compound & symmetry & system & expt. & method & remark & result \\
\hline
WCu & P4/mmm & - & - & PBEsol & - & computed band gap 0.0 eV \\
TeO$_2$ & - & (001) surface slab, roughly 9 Å in thickness, outermost Te sites occupied by Si & - & PW91 & - & electron affinity 3.1 eV \\
CsTiF3 & Pm-3m & - & - & PBEsol & doubtful & density of states within about 0.4 eV of the Fermi level 0.541 states/eV per atom; spin polarisation near the Fermi level 99.96 % \\
rhombohedral ScYO$_3$ & R-3 & - & - & LDA & - & volume 13 Å³ per atom \\
Ga3AsSb2 & P3m1 & (11-20) surface, 6.4 Å film & - & PBE & - & mean distance to the nearest neighbour 2.585 Å; distance between the film's outermost nuclei 4.960 Å; shortest distance between two atoms 2.465 Å \\
PtAsF & P3m1 & - & - & GLLB-SC & - & hole mass (harmonic mean over directions) 0.478 m_e \\
trigonal ZnCdS$_2$ & P3m1 & - & - & HSE06@PBE & - & computed band gap 2.4 eV \\
hexagonal diamond Si & P6$_3$/mmc & - & Si (Fd-3m): Poisson's ratio 0.28 (298 K), longitudinal speed of sound 9.2 km/s, transverse speed of sound 5.35 km/s (298 K, isotropic average from elastic moduli); Si (diamond, Fd-3m): Debye temperature 647 K (0 K) & PBEsol & - & elastic constant C44 47.35 GPa; Poisson's ratio (Hill average) 0.234; longitudinal speed of sound in a polycrystal 8.664 km/s; transverse speed of sound in a polycrystal 5.105 km/s; elastic Debye temperature 619.9 K \\
TaNbC & - & (11-20) film, about 9 Å thick & - & PBEsol & - & lattice constant a 4.937 Å; lattice constant b 5.374 Å; mean distance to the nearest neighbour 2.122 Å; height between the outermost atoms 7.612 Å \\
monoclinic ZnMg$_7$S$_6$SeTe & Cm & - & - & PBEsol & - & density 2.783 g/cm³; mean distance to the nearest neighbour 2.447 Å; lattice constant a 27.32 Å; lattice constant b 4.066 Å; lattice constant c 7.057 Å; β of the conventional cell 105.0 ° \\
TlLuPI & - & 2D slab & - & WC & doubtful & electron affinity 3.2 eV \\
rhombohedral NbTaC$_2$(10-10) & R-3m & 5.4 Å slab & - & r2SCAN & - & density of states within about 0.2 eV of the Fermi level 0.324 states/eV per atom \\
tetragonal TiHfO$_4$(100) & I-4m2 & 7.8 Å slab & - & rSCAN & doubtful: it includes the strain energy of another functional's geometry & surface energy 0.9 J/m² \\
tetragonal ThOSe(100) & P4/nmm & 10.0 Å slab & - & r2SCAN & - & electron affinity 2.7 eV \\
monoclinic Zn$_6$CdO$_7$ & C2/m & oxygen-site nitrogen (NO) (site 1 of 4), 14.3% N-doped & - & PBE & - & lattice constant a 10.30 Å; lattice constant b 3.069 Å; lattice constant c 9.519 Å; mean distance from the doped site to its 6 nearest neighbours 2.222 Å; change in volume per atom 0.145 % \\
orthorhombic SnGeSe$_2$ & Pmc2$_1$ & - & - & HSE06@PBE & - & computed band gap 1.0 eV \\